{"formula": "MgLiKO2", "sg": "C2/m", "xc": "HSE06", "cell parameter a [Å]": 10.82, "b [Å]": 3.352, "lattice parameter c [Å]": 8.276, "mass per unit volume [g/cc]": 2.613, "average nearest-neighbor distance ⟨d_NN⟩ [Å]": 2.129, "β (conventional cell) [degrees]": 119.9}
{"formula": "Zr8Al4CN3", "sg": "P-3m1", "case": "F substituting for N (site 2 of 2), 1 in 9", "xc": "PBEsol", "N(E) within ~0.4 eV of E_F [states/eV per atom]": 0.424}
{"formula": "AlNi2Ta", "case": "(110) surface slab, thickness ≈ 13 Å", "xc": "HSE06", "calculated band gap E_g [eV]": 0.00}
{"formula": "ZrO2", "sg": "P42/nmc", "case": "Ru_Zr, 1 of 16 replaced", "xc": "HSE06", "cell parameter a [Å]": 3.593, "lattice parameter c [Å]": 5.258, "doped-site bond distance d_avg, averaged over the 4 nearest neighbours [Å]": 1.949, "change in cell volume per atom [%]": 1.383}
{"formula": "Sn3In", "sg": "I4/mmm", "case": "Ge_In, 1 of 8 replaced", "xc": "HSE06", "substitutional energy [eV]": 0.53}
{"formula": "Ta4WMo3", "sg": "Pmmm", "xc": "v2-sregTM", "N(E) within ~0.4 eV of E_F [states/eV per atom]": 0.807}
{"formula": "Lu2O2Se", "sg": "P63/mmc", "case": "neutral V_Se, 30 atoms/cell", "xc": "r²SCAN", "mean radial shift ⟨Δr⟩ of the defect's first neighbours (negative if inward) [Å]": -0.029, "largest atomic shift in the host crystal [Å]": 0.029}
{"formula": "TiHfSe3Te", "sg": "P21/m", "case": "Nb_Ti, 1 of 4 replaced", "xc": "PBEsol", "remark": "doubtful: it includes the strain energy of another functional's geometry", "substitutional energy [eV]": 1.03}
{"formula": "PtSn4S3Se7", "sg": "Cm", "case": "isolated sheet, 2L", "xc": "HISS", "remark": "doubtful", "average electron effective mass [mₑ]": 0.59}
{"formula": "Nb3S4", "sg": "P63/m", "case": "Mo_Nb, 1 of 12 replaced", "xc": "r²SCAN", "substitutional energy [eV]": 0.94}
{"formula": "Ga2Cu3Ca2", "sg": "C2/m", "xc": "PBEsol", "N(E) within ~0.4 eV of E_F [states/eV per atom]": 0.476}
{"formula": "orthorhombic CaGeO3 perovskite", "case": "(100)-oriented surface, 8.0 Å thick film", "xc": "r²SCAN+rVV10", "surface energy σ [J m-2]": 1.56}
{"formula": "LiNbO3-type TiMgO3", "sg": "R3c", "case": "Sb_Ti, 1 of 8 replaced", "xc": "PET-OMat-S (machine-learned potential)", "substitutional energy [eV]": 5.28}
{"formula": "B5PAs3Sb", "sg": "R3m", "case": "(11-20)-oriented surface, 6.8 Å thick film", "xc": "LDA", "CBM depth below vacuum [eV]": 4.91}
{"formula": "Al4NiSc2Ge2", "sg": "I4/mmm", "case": "(001)-oriented surface, 9.3 Å thick film", "xc": "r²SCAN", "work function Φ [eV]": 3.20}
{"formula": "FeCaSrBaO6", "sg": "F-43m", "case": "Mg_Ca, 1 of 4 replaced", "xc": "HISS", "total magnetization of the cell [μB]": 16, "maximum local spin moment [μB]": 2.782}
{"formula": "FeTaAs", "sg": "Pnma", "case": "vanadium at the Ta position, 1 of 8 replaced", "xc": "PBEsol", "N(E) within ~0.4 eV of E_F [states/eV per atom]": 0.617}
{"formula": "PbHg2Cu4GeS6Se2", "sg": "Cm", "xc": "PBEsol", "average volume per atom [Å³ per atom]": 21.4}
{"formula": "In2Zn2MgO6", "sg": "Cm", "xc": "LDA", "average volume per atom [Å³ per atom]": 12.4}
{"formula": "RhW", "sg": "P4/mmm", "case": "(110)-oriented surface, 11.6 Å thick film", "xc": "LDA", "remark": "doubtful: it includes the strain energy of another functional's geometry", "surface energy σ [J m-2]": 3.56}
{"formula": "SnTi2", "sg": "P63/mmc", "case": "Cu_Sn, 1 of 12 replaced", "xc": "PBEsol", "remark": "doubtful", "substitutional energy [eV]": 1.28}
{"formula": "Pb2FeNbO6", "sg": "Amm2", "case": "neutral O vacancy (next to 2 Fe), 30-atom cell", "xc": "PBEsol", "remark": "not the ground state; doubtful", "total magnetization of the cell [μB]": 10.9}
{"formula": "Al2GdSi2", "sg": "P-3m1", "xc": "PBEsol", "N(E) within ~0.4 eV of E_F [states/eV per atom]": 0.694, "spin polarization near E_F [%]": -54.07, "maximum local spin moment [μB]": 6.962}
{"formula": "Ca6ZnGa", "sg": "I4/mmm", "case": "neutral Ga-on-Zn antisite, 32-atom cell", "xc": "SOGGA", "N(E) within ~0.4 eV of E_F [states/eV per atom]": 0.849}